CuScY, (110)-oriented slab, thickness ≈ 12 Å, indices referred to the ordered cell
functional: DFT (r2SCAN)
work function: 3.0 eV

Al3CuRu (I4mm), (110) slab, slab thickness = 6.6 Å
functional: DFT (PBEsol)
work function: 4.6 eV